First-principles data

Ge2PtS2Te2 (space group C2/m, No. 12), nanosheet, number of layers: 1 by r2SCAN+D3(BJ) => electron affinity 4.89 eV
Al2ZnO4 spinel (space group Fd-3m, No. 227), Rh_Zn, substitution level 1/8 by mTASK => net spin moment of the cell 3 μB, largest spin moment on one atom 2.314 μB
Pt3CaSi (space group I4mm, No. 107), V_Si (q = 0), 25-atom simulation cell by r2SCAN => density of states within about 0.4 eV of the Fermi level 0.295 states/eV per atom
TiTa4Mo5 (space group P4/mmm), (110) surface, 9.0 Å film by r2SCAN+D3(BJ)-ATM => work function 4.68 eV
WTi2O6 (space group P-31m), (10-10) surface, 12.9 Å film by HSE06 => work function 3.12 eV
Mo6Nb(10-11) surface (space group R-3m, No. 166), 7.6 Å slab by r2SCAN => work function 4.02 eV
Fe2CuAl3, (110) film, about 8 Å thick by HSE06 => density of states within about 0.2 eV of the Fermi level 0.210 states/eV per atom, spin polarisation near the Fermi level 9.89 %, largest spin moment on one atom 2.862 μB
TaMo15 (space group Pm-3m), neutral H interstitial, 32-atom cell by r2SCAN+SOC => density of states within about 0.4 eV of the Fermi level 0.555 states/eV per atom
Co3Ir3WTa (space group Amm2, No. 38) by HSE06 => net magnetic moment 0.40 μB/atom
Sr6Si2SO (space group C2/m) by r2SCAN => volume 29.7 Å³/atom
Sc2Ge (space group P4/nmm) by HSE06 (remark: doubtful: it includes the strain energy of another functional's geometry) => formation energy -0.79 eV/atom
Pd5Sc4Y (space group P4/mmm, No. 123), Pt_Pd (site 2 of 3), substitution level 1/20 by r2SCAN => lattice constant a 3.343 Å, lattice constant c 16.59 Å, mean distance from the doped site to its 13 nearest neighbours 3.073 Å, change in volume per atom -0.063 %
HfNi2Si2 (space group I4/mmm), Bi substituting for Ni, 25% Bi by r2SCAN => mean distance from the doped site to its 4 nearest neighbours 2.851 Å, change in volume per atom 19.55 %
PtCu3 (space group Pm-3m), Ni substituting for Pt, 1 in 8 by HSE12s => density of states within about 0.4 eV of the Fermi level 0.246 states/eV per atom
Al3NbTi2(100) surface (space group Cmmm, No. 65), 9.9 Å slab by r2SCAN => mean distance to the nearest neighbour 2.776 Å, distance between the film's outermost nuclei 7.973 Å, shortest distance between two atoms 2.746 Å
NiTlO3(001) surface (space group Pnma, No. 62), 10.4 Å slab by HISS (remark: doubtful) => electron affinity 6.52 eV
BaSrZnP2 (space group Cmc21), (100) surface, 8.5 Å film by PET-MAD-S 1.6 (machine-learned potential) => surface energy 0.88 J/m2
In3Mg2Ca3(010) surface (space group Immm, No. 71), 12.3 Å slab by HSE12s => work function 3.32 eV
CuPd6Pt (space group P4/mmm, No. 123) by HSE06 => density of states within about 0.4 eV of the Fermi level 1.046 states/eV per atom
tetrataenite (FeNi), Bi_Fe, substitution level 1/16 by r2SCAN => lattice constant a 2.548 Å, lattice constant c 3.564 Å, mean distance from the doped site to its 12 nearest neighbours 2.646 Å, change in volume per atom 3.630 %
GaSF (space group Pnnm, No. 58), nanosheet, 4 monolayers by HSE06+D3 => cleavage energy 0.31 J/m2
In2Pd7Ba3(100) surface (space group C2/m, No. 12), 9.4 Å slab by AM05 => density of states within about 0.2 eV of the Fermi level 0.465 states/eV per atom
CuRh2Zr (space group Fm-3m, No. 225), V_Zr (q = 0), 32-atom simulation cell by HSE03 => density of states within about 0.4 eV of the Fermi level 0.533 states/eV per atom
BiTi2(100) surface (space group I4/mmm, No. 139), 10.2 Å slab by BEEF-vdW => work function 4.13 eV
Ga2Au4Y3(110) surface (space group C2/m, No. 12), 8.2 Å slab by r2SCAN+SOC (remark: doubtful: it includes the strain energy of another functional's geometry) => surface energy 1.42 J/m2
Cu4Ca3Si2 (space group C2/m, No. 12) by optB86b-vdW => density of states within about 0.2 eV of the Fermi level 0.418 states/eV per atom
RhCs4O4 (space group I4/m, No. 87), N_O, substitution level 1/16 by r2SCAN+rVV10 (remark: not the ground state) => net spin moment of the cell 9 μB, largest spin moment on one atom 1.467 μB
Zr2AsN, (110)-cut slab, t_film ≈ 8 Å, surface ∥ parent {100}_cubic by AM05 => density of states within about 0.2 eV of the Fermi level 0.462 states/eV per atom
Ca3YZr2N6 (space group C2/m) by PET-MAD-S 1.6 (machine-learned potential) => bulk modulus 144 GPa
pyrite-type PtN2, Nb_Pt, substitution level 1/8 by HSE06 => calculated widest gap near the Fermi level 1.005 eV, calculated gap between filled and empty levels 1.005 eV, net spin moment of the cell 1 μB, largest spin moment on one atom 0.756 μB
Al3Ga5PAs7 (space group P1, No. 1), Bi_As (site 6 of 7), substitution level 1/14 by HSE06 => calculated widest gap near the Fermi level 1.576 eV, calculated gap between filled and empty levels 1.576 eV
Th3P4-type La3Te4, Cl_Te, substitution level 1/16 by HSE06 (remark: doubtful: it includes the strain energy of another functional's geometry) => substitution energy -0.32 eV